Computed values

harmonic transition-state theory on r²SCAN+rVV10//rev-vdW-DF2 run on HCO* → CO* + H* on the Al-terminated Ni₂Al₃(101̄1) surface (remark: the same calculation in rev-vdW-DF2 missed its lab check on barriers; a much lower path may exist) finished: log₁₀ of the forward rate constant kf (s⁻¹) at 200 °C = -4.5, log₁₀ of the forward rate constant kf (s⁻¹) at 300 °C = -1.1, log₁₀ of the forward rate constant kf (s⁻¹) at 400 °C = 1.2, 300 °C reverse rate constant per site at unit coverages, log10(k/s⁻¹) = 6.1
harmonic transition-state theory on rev-vdW-DF2 run on surface reaction CH₃CH₂I* → CH₂CH₂I* + H* on the (0001) face of ruthenium at an initial methylcyclopentadienyl (MeCp) coverage of 1.9 nm⁻², 1.59 nm² cell (remark: this method missed its lab check on clean surfaces' barriers; the saddle is mainly another motion than the bond's breaking; further bonds break past the saddle) finished: log₁₀ of the forward rate constant kf (s⁻¹) at 200 °C = 12.9, log₁₀ of the forward rate constant kf (s⁻¹) at 300 °C = 12.8, log₁₀ of the forward rate constant kf (s⁻¹) at 400 °C = 12.8
harmonic transition-state theory on RPBE//rev-vdW-DF2 run on reaction Si₃H₈* → SiH₃SiH₂SiH₂* + H* on Ni/Si-terminated NiSi(111) with 1.9 dmap (1-dimethylamino-2-propoxide) per nm² preadsorbed, 1.54 nm² cell, dmap: 1-dimethylamino-2-propoxide (remark: an adsorbed state may be short-lived; it may split as it lands; the layer has a lower arrangement that the search missed; getting through the layer probably has a higher barrier; no saddle, as the path falls straight to the products; the reactant is unbound in this method, so this means little) finished: log₁₀ of the forward rate constant kf (s⁻¹) at 200 °C = 8.5, log₁₀ of the forward rate constant kf (s⁻¹) at 300 °C = 9.0, log₁₀ of the forward rate constant kf (s⁻¹) at 400 °C = 9.4
harmonic transition-state theory on RPBE//rev-vdW-DF2 run on reaction N2* → 2 N* on Mo/Si-terminated tetragonal MoSi2(110) finished: log₁₀ of the forward rate constant kf (s⁻¹) at 200 °C = -4.1, log₁₀ of the forward rate constant kf (s⁻¹) at 300 °C = -1.4, log₁₀ of the forward rate constant kf (s⁻¹) at 400 °C = 0.5, 300 °C reverse rate constant per site at unit coverages, log10(k/s⁻¹) = -11.1, log10 of the reaction probability per gas-surface collision at 300 °C = -12.2
harmonic transition-state theory on RPBE//rev-vdW-DF2 run on the reaction CH3N(CH3)CH2C(CH3)O* → CH3N(CH3)CHC(CH3)O* + H* on Al/Cu-terminated η2-CuAl(001) (axes b < c < a) (remark: a much lower path may exist) finished: log₁₀ of the forward rate constant kf (s⁻¹) at 200 °C = 3.0, log₁₀ of the forward rate constant kf (s⁻¹) at 300 °C = 5.0, log₁₀ of the forward rate constant kf (s⁻¹) at 400 °C = 6.4, 300 °C reverse rate constant per site at unit coverages, log10(k/s⁻¹) = 4.7, log10 of the reaction probability per gas-surface collision at 300 °C = -4.5
harmonic transition-state theory on optB88-vdW//rev-vdW-DF2 run on splitting of RuH₂(PF₃)₄* into RuH₂(PF₃)₃* + PF₃* on the mixed aluminum/ruthenium-terminated RuAl(110) surface (remark: the same calculation in rev-vdW-DF2 missed its lab check on barriers; a pose with a barely broken bond is lower; only an estimate, as no saddle converged) finished: log₁₀ of the forward rate constant kf (s⁻¹) at 200 °C = 9.2, log₁₀ of the forward rate constant kf (s⁻¹) at 300 °C = 9.8, log₁₀ of the forward rate constant kf (s⁻¹) at 400 °C = 10.2
harmonic transition-state theory on r²SCAN+rVV10//rev-vdW-DF2 run on the reaction Al(CH3)3F* + ZrF3* → Al(CH3)2F* + Zr(CH3)F3* on Al-terminated D023-ZrAl3(110) (remark: the same calculation in rev-vdW-DF2 missed its lab check on barriers; the saddle is only one stage's, and another may be higher; DFT didn't follow the whole path) finished: log10 of the forward rate constant in site⁻¹ s⁻¹ at 200 °C and unit coverages = 8.7, log10 of the forward rate constant in site⁻¹ s⁻¹ at 300 °C and unit coverages = 9.5, log10 of the forward rate constant in site⁻¹ s⁻¹ at 400 °C and unit coverages = 10.0, 300 °C reverse rate constant per site at unit coverages, log10(k/s⁻¹) = 0.4
harmonic transition-state theory on RPBE//rev-vdW-DF2 run on reaction Ir(EtCp)(chd)* → Ir(EtCp)* + chd* on Ir(111) precovered with 5.6 NH per nm², 1.61 nm² cell, chd: 1,3-cyclohexadiene (remark: the layer rearranges into a lower form than its reference; the surface itself rearranges; counts from the reactant's rearranged layer; the top may be too high, as its layer is in a higher form than the reactant's; the search may have missed a lower arrangement of the layer; DFT didn't follow the whole path; may be too fast, as any rise to the separated fragments isn't counted; the reactant is unbound in this method, so this means little) finished: log₁₀ of the forward rate constant kf (s⁻¹) at 200 °C = -13.8, log₁₀ of the forward rate constant kf (s⁻¹) at 300 °C = -9.1, log₁₀ of the forward rate constant kf (s⁻¹) at 400 °C = -5.7
harmonic transition-state theory on r²SCAN+rVV10//rev-vdW-DF2 run on reaction Rh(MeCp)(chd)* → Rh(MeCp)* + chd* on Rh(111) precovered with 7.6 CO per nm², 1.57 nm² cell, chd: 1,3-cyclohexadiene (remark: the same calculation in rev-vdW-DF2 missed its lab check on clean surfaces' barriers; the barrier may be too high, as the path starts above the reactants' lowest state; the slab's lower magnetic state isn't used; may be too fast, as any rise to the separated fragments isn't counted) finished: log₁₀ of the forward rate constant kf (s⁻¹) at 200 °C = -0.6, log₁₀ of the forward rate constant kf (s⁻¹) at 300 °C = 1.6, log₁₀ of the forward rate constant kf (s⁻¹) at 400 °C = 3.2
harmonic transition-state theory on r²SCAN+rVV10//rev-vdW-DF2 run on splitting of surface-bound Ti(CH₃)Cl₃ into adsorbed Ti(CH₃)Cl₂ and one chlorine adatom on the silicon-terminated (111) face of C54-structure TiSi₂ precovered with 8.8 extra silicon atoms per square nanometer, 1.36 nm² cell (remark: the same calculation in rev-vdW-DF2 missed its lab check on clean surfaces' barriers; may be too fast, as any rise to the separated fragments isn't counted) finished: log₁₀ of the forward rate constant kf (s⁻¹) at 200 °C = 8.6, log₁₀ of the forward rate constant kf (s⁻¹) at 300 °C = 9.3, log₁₀ of the forward rate constant kf (s⁻¹) at 400 °C = 9.8, log10 of the reaction probability per gas-surface collision at 300 °C = -3.5
harmonic transition-state theory on r²SCAN+rVV10//rev-vdW-DF2 run on MoCl₅* dissociation to MoCl₄* + Cl* over Si-precovered, Si-terminated Mo₃Si(110) (8.9 adatoms/nm²), 1.35 nm² cell (remark: the same calculation in rev-vdW-DF2 missed its lab check on clean surfaces' barriers; it may split as it lands; further bonds break past the saddle) finished: log₁₀ of the forward rate constant kf (s⁻¹) at 200 °C = 6.9, log₁₀ of the forward rate constant kf (s⁻¹) at 300 °C = 7.9, log₁₀ of the forward rate constant kf (s⁻¹) at 400 °C = 8.5
harmonic transition-state theory on rev-vdW-DF2 run on SiCl₃OH* → SiCl₂OH* + Cl* on the Si-terminated Mo₅Si₃(110) surface (remark: this method missed its lab check on barriers) finished: log₁₀ of the forward rate constant kf (s⁻¹) at 200 °C = 5.7, log₁₀ of the forward rate constant kf (s⁻¹) at 300 °C = 6.8, log₁₀ of the forward rate constant kf (s⁻¹) at 400 °C = 7.6, 300 °C reverse rate constant per site at unit coverages, log10(k/s⁻¹) = -6.6, log10 of the reaction probability per gas-surface collision at 300 °C = -6.1
harmonic transition-state theory on r²SCAN+rVV10//rev-vdW-DF2 run on surface reaction Si₂H₆* → SiH₃SiH₂* + H* on CoSi (100), Co/Si-terminated, carrying 1.9 EtCp per nm² beforehand, 1.56 nm² cell (remark: the same calculation in rev-vdW-DF2 missed its lab check on clean surfaces' barriers; it may split as it lands; the slab's lower magnetic state isn't used) finished: log₁₀ of the forward rate constant kf (s⁻¹) at 200 °C = 11.3, log₁₀ of the forward rate constant kf (s⁻¹) at 300 °C = 11.7, log₁₀ of the forward rate constant kf (s⁻¹) at 400 °C = 11.9
harmonic transition-state theory on RPBE//rev-vdW-DF2 run on SiF₃CH₃(ads) → SiF₂CH₃(ads) + F(ads) on the Pt(111) surface (remark: the reactant is unbound in this method, so this means little) finished: log₁₀ of the forward rate constant kf (s⁻¹) at 200 °C = -5.3, log₁₀ of the forward rate constant kf (s⁻¹) at 300 °C = -2.3, log₁₀ of the forward rate constant kf (s⁻¹) at 400 °C = -0.2
harmonic transition-state theory on r²SCAN+rVV10//rev-vdW-DF2 run on reaction Ti(CH3)Cl3* → Ti(CH2)Cl3* + H* on Al-terminated γ-TiAl(110) precovered with 3.7 CH3CH(CH2)CH3 per nm², 1.37 nm² cell (remark: the same calculation in rev-vdW-DF2 missed its lab check on clean surfaces' barriers; the layer rearranges into a higher form than its reference, and a lower one may exist; the barrier may be too high, as the path starts above the reactants' lowest state; the surface itself rearranges; may include a further rebuilding of the surface; the slab's lower magnetic state isn't used; may be too fast, as any rise to the separated fragments isn't counted) finished: log₁₀ of the forward rate constant kf (s⁻¹) at 200 °C = 8.1, log₁₀ of the forward rate constant kf (s⁻¹) at 300 °C = 9.0, log₁₀ of the forward rate constant kf (s⁻¹) at 400 °C = 9.7
harmonic transition-state theory on RPBE//rev-vdW-DF2 run on acac ligand detachment from Mo(acac)3* to give Mo(acac)2* + acac* on Mo(110) with O preadsorbed at 9.1 × 10¹⁴ atoms/cm², 1.75 nm² cell, acac: acetylacetonate (remark: a lower path may have been missed; may be too fast, as any rise to the separated fragments isn't counted; the reactant is unbound in this method, so this means little) finished: log₁₀ of the forward rate constant kf (s⁻¹) at 200 °C = 10.4, log₁₀ of the forward rate constant kf (s⁻¹) at 300 °C = 10.8, log₁₀ of the forward rate constant kf (s⁻¹) at 400 °C = 11.1
harmonic transition-state theory on optB88-vdW//rev-vdW-DF2 run on dissociation of adsorbed Si₂Cl₆ into 2 SiCl₃* on Si-terminated NiSi₂(111) precovered with 5.2 CH₂CHCH₂ nm⁻², 1.15 nm² cell (remark: the same calculation in rev-vdW-DF2 missed its lab check on clean surfaces' barriers; the surface itself rearranges; the layer has a lower arrangement that the search missed; the barrier may be too high, as the path starts above the reactants' lowest state; the layer rearranges into a higher form than its reference, and a lower one may exist; the search may have missed a lower arrangement of the layer; the barrier may be too low, as DFT didn't follow the whole path; may be too fast, as any rise to the separated fragments isn't counted) finished: log₁₀ of the forward rate constant kf (s⁻¹) at 200 °C = -60.8, log₁₀ of the forward rate constant kf (s⁻¹) at 300 °C = -48.1, log₁₀ of the forward rate constant kf (s⁻¹) at 400 °C = -39.1
harmonic transition-state theory on r²SCAN+rVV10//rev-vdW-DF2 run on the reaction CH3CH2CH2CH2* → CH3CH2CH2CH* + H* on Si-terminated ZrSi2(021) (axes c < a < b) (remark: the same calculation in rev-vdW-DF2 missed its lab check on barriers) finished: log₁₀ of the forward rate constant kf (s⁻¹) at 200 °C = 2.4, log₁₀ of the forward rate constant kf (s⁻¹) at 300 °C = 4.3, log₁₀ of the forward rate constant kf (s⁻¹) at 400 °C = 5.6, 300 °C reverse rate constant per site at unit coverages, log10(k/s⁻¹) = 5.9
harmonic transition-state theory on optB88-vdW//rev-vdW-DF2 run on AlCl₂I* → AlClI* + Cl* on the Al-terminated NiAl(100) surface (remark: the same calculation in rev-vdW-DF2 missed its lab check on barriers) finished: log₁₀ of the forward rate constant kf (s⁻¹) at 200 °C = 10.2, log₁₀ of the forward rate constant kf (s⁻¹) at 300 °C = 10.7, log₁₀ of the forward rate constant kf (s⁻¹) at 400 °C = 11.1, 300 °C reverse rate constant per site at unit coverages, log10(k/s⁻¹) = 10.1, log10 of the reaction probability per gas-surface collision at 300 °C = 0.0
harmonic transition-state theory on RPBE//rev-vdW-DF2 run on reaction Sc(acac)3* → Sc(CH3C(O)CHC(CH2)O)(acac)2* + H* on Al/Sc-terminated Al3Sc(111) precovered with 10.3 Sc per nm², 2.03 nm² cell, acac: acetylacetonate (remark: the surface itself rearranges; it may split as it lands; may be too fast, as any rise to the separated fragments isn't counted) finished: log₁₀ of the forward rate constant kf (s⁻¹) at 200 °C = 7.0, log₁₀ of the forward rate constant kf (s⁻¹) at 300 °C = 8.0, log₁₀ of the forward rate constant kf (s⁻¹) at 400 °C = 8.8
harmonic transition-state theory on rev-vdW-DF2 run on the reaction SiH3Cl* → SiH2Cl* + H* on Si-terminated MnP-type RhSi(011) (axes b < a < c) precovered with 4.4 PF3 per nm², 1.58 nm² cell (remark: this method missed its lab check on clean surfaces' barriers; an adsorbed state may be short-lived) finished: log₁₀ of the forward rate constant kf (s⁻¹) at 200 °C = 9.4, log₁₀ of the forward rate constant kf (s⁻¹) at 300 °C = 9.7, log₁₀ of the forward rate constant kf (s⁻¹) at 400 °C = 9.8
harmonic transition-state theory on RPBE//rev-vdW-DF2 run on SiHCl₃* dissociation to SiHCl₂* + Cl* over Si-precovered, Si-terminated NbSi₂(101̄2) (13.7 adatoms/nm²), 1.53 nm² cell (remark: the layer has a lower arrangement that the search missed; the reactant is unbound in this method, so this means little) finished: log₁₀ of the forward rate constant kf (s⁻¹) at 200 °C = 1.2, log₁₀ of the forward rate constant kf (s⁻¹) at 300 °C = 3.1, log₁₀ of the forward rate constant kf (s⁻¹) at 400 °C = 4.5
harmonic transition-state theory on optB88-vdW//rev-vdW-DF2 run on surface Co(CO)₄ splitting into Co(CO)₃ and CO, all adsorbed, on Al/Co-terminated CoAl(110) precovered with 4.4 CO per nm², 0.91 nm² cell (remark: the same calculation in rev-vdW-DF2 missed its lab check on clean surfaces' barriers; an adsorbed state may be short-lived; it may split as it lands; no saddle, as the path falls straight to the products; may be too fast, as any rise to the separated fragments isn't counted) finished: log₁₀ of the forward rate constant kf (s⁻¹) at 200 °C = 11.5, log₁₀ of the forward rate constant kf (s⁻¹) at 300 °C = 11.8, log₁₀ of the forward rate constant kf (s⁻¹) at 400 °C = 12.0
harmonic transition-state theory on r²SCAN+rVV10//rev-vdW-DF2 run on SiH₃SiHSiH₃* dissociation into SiH₃SiH* + SiH₃* on the silicon-terminated (210) surface of HfSi (b < c < a setting) (remark: the same calculation in rev-vdW-DF2 missed its lab check on barriers) finished: log₁₀ of the forward rate constant kf (s⁻¹) at 200 °C = 7.0, log₁₀ of the forward rate constant kf (s⁻¹) at 300 °C = 8.0, log₁₀ of the forward rate constant kf (s⁻¹) at 400 °C = 8.7